Calculations on the (11̄0) BGGS surface [P1] with r2SCAN yield a surface energy of 0.51 J m-2. Calculations on La2FeGa10 [I4/mmm] with r2SCAN yield a net magnetic moment μ of 0.00 μB per atom. Calculations on Pb₁₃Rh₄Sr₃ [Pm3̄n] with r2SCAN yield a net magnetic moment μ of 0.00 μB per atom. With r2SCAN, we obtain for WHfO₄ [P2/c] a mean atomic volume of 11.9 Å3/atom. With r2SCAN, we obtain for barium diazenide [C2/c] a compression modulus of 56 GPa. With r2SCAN, we obtain for ZnSr₂GeSi₂ [P6₃/mmc] a mass density of 4.30 g cm⁻³, an energy relative to competing phases of 43 meV per atom, an E_coh per atom of 3.54 eV/atom and an electronic density of states at the Fermi level N(EF) of 0.33 per eV per atom. Calculations on RbAlF4 [P4/mbm] with HSE06 yield a computed band-gap energy of 9.52 eV. Calculations on PdHfAs [P6̄2m] with the RPA on formation and cohesion (on r²SCAN's orbitals) (remark: from grey As) yield a random-phase-approximation (RPA) formation energy of -0.818 eV/atom.